First-principles data

Formula & Symmetry & Functional & Alloy formation enthalpy from the P4mm parent compounds CsKMg₂Sb₂ and CsKMg₂As₂ [meV/atom] \\
\hline
Cs2K2Mg4Sb3As & I4mm & ωB97X & 12.10 \\